Compound & Symmetry & Theory & Result \\
\hline
YRuGa & Pnma, #62 & r2SCAN meta-GGA & Y-site V$_{zz}$ -3.37 ×10²¹ V/m²; asymmetry parameter η of the Y EFG tensor 0.44; Ru-site V$_{zz}$ 6.70 ×10²¹ V/m²; asymmetry parameter η of the Ru EFG tensor 0.09; Ru quadrupolar coupling constant C$_Q$ (absolute value) 74.5 MHz; maximum ruthenium nuclear quadrupole resonance (NQR) frequency 22.3 MHz \\
(C6H18N2)Cl2 & P-1 & r2SCAN+rVV10 & N-site V$_{zz}$ -3.17 ×10²¹ V/m²; asymmetry parameter η of the N EFG tensor 0.27; N quadrupolar coupling constant C$_Q$ (absolute value) 1.57 MHz; maximum nitrogen nuclear quadrupole resonance (NQR) frequency 1.28 MHz; Cl-site V$_{zz}$ 3.26 ×10²¹ V/m²; asymmetry parameter η of the Cl EFG tensor 0.32 \\
Th5GeSe4 & Immm & r2SCAN+rVV10 & volume-normalized absorption cross section of a small nanosphere in water (400–700 nm) 29 μm²/μm³; volume-normalized absorption cross section of a small nanosphere in water (700–1350 nm) 6.9 μm²/μm³ \\
Na$_2$AsS$_2$ & C2/m, #12 & r2SCAN meta-GGA & average Bader volume of Na 10.5 Å^3; average Bader volume of As 21.9 Å^3; average Bader volume of S 38.6 Å^3 \\
CaCuTeO$_5$ & C2/c, #15 & r2SCAN+U & mean atoms-in-molecules (AIM) charge on Ca 1.65 e; mean atoms-in-molecules (AIM) charge on Cu 1.23 e; mean atoms-in-molecules (AIM) charge on Te 3.45 e; mean atoms-in-molecules (AIM) charge on O -1.27 e \\
TiTa$_4$S$_8$ & P6$_3$/mmc, #194 & r2SCAN meta-GGA & shortest Ta–S distance 2.44 Å; shortest Ti–S distance 2.47 Å \\
Cs2Tl2Sb & C2/c & r2SCAN+rVV10 & volume per atom 42.0 Å³/atom \\
YZnF$_5$ & C2/c, #15 & r2SCAN meta-GGA & shortest Zn–F distance 1.96 Å; shortest Y–F distance 2.13 Å \\
C$_6$H$_4$Br$_2$ClN & P2$_1$/c, #14 & r2SCAN+rVV10 & hole effective mass along the b axis 2.6 mₑ; hole effective mass along the c axis 2.8 mₑ \\
MgAg$_4$As$_2$ & R-3m, #166 & r2SCAN meta-GGA & elastic shear modulus 6.0 GPa; elastic modulus (E) 17.5 GPa; Poisson ratio (ν) 0.46; crystal density 7.78 g/cm3; incompressibility K 72.9 GPa; universal elastic anisotropy index 27 \\
C$_{12}$H$_{18}$BaN$_8$O$_{10}$ & C2, #5 & r2SCAN+rVV10 shifted to the HSE06 gap & direct absorption onset at α = 1 μm⁻¹ 4.23 eV; calculated E$_{onset}$ − E$_g$ 0.04 eV; direct absorption onset at α = 10 μm⁻¹ 5.72 eV; absorption coefficient at 589 nm from direct transitions 0.00 per μm; photovoltaic efficiency limit of a 0.5 μm film from direct optical transitions 0.0 % \\
V$_3$Ga & Cmcm, #63 & r2SCAN meta-GGA & shortest V–Ga distance 2.56 Å; distance between nearest vanadium atoms 2.56 Å \\